{"compound": "Ra2CaWO6", "space_group": "Fm-3m", "system": "(110) surface, 9.0 Å film", "method": "HSE06", "EA [eV]": 2.5}
{"compound": "In₅GaP₃As₃", "space_group": "Pm, #6", "method": "LC-ωPBE", "computed widest band gap in the vicinity of the Fermi level [eV]": 5.600, "computed occupied-unoccupied gap [eV]": 5.600}
{"compound": "barium zinc oxysulfide", "space_group": "Pca2₁, #29", "system": "neutral vacant S site (Va(S)), 32-atom cell, μi = μi(pure element)", "method": "r²SCAN+D4", "remark": "doubtful: it includes the strain energy of another functional's geometry", "E_f [eV]": 3.9}
{"compound": "PtIn₂", "space_group": "Fm-3m, #225", "system": "substitutional Ru on the Pt site (Ru(Pt)), on 1 of 8 sublattice sites", "method": "MS0", "remark": "doubtful", "energy of substitution [eV]": 2.0}
{"compound": "wurtz-kesterite copper zinc silicon sulfide", "system": "substitutional Te on the S site (Te(S)) (site 2 of 4), on 1 of 16 sublattice sites", "method": "HSE06", "computed widest band gap in the vicinity of the Fermi level [eV]": 2.839, "computed occupied-unoccupied gap [eV]": 2.839, "measured": "undoped Cu2ZnSiS4 (orthorhombic, wurtzite-derived, Pmn21): band gap = 3.04 eV"}
{"compound": "Rb₂LiTiCl₆", "space_group": "P-3m1, #164", "system": "(10-10) facet, 6.0 Å thick layer", "method": "SOGGA", "magnetic moment [μB/atom]": 0.1}
{"compound": "V₃Ru₃Ga₂", "space_group": "R3m, #160", "system": "(11-20) facet, 8.4 Å thick layer", "method": "r²SCAN", "electron work function [eV]": 4.7}
{"compound": "Zr4VCN4", "space_group": "Cm", "system": "Hf substituting for Zr (site 4 of 4), 1 in 12", "method": "PBEsol", "density of states within about 0.4 eV of the Fermi energy [states/eV per atom]": 0.388}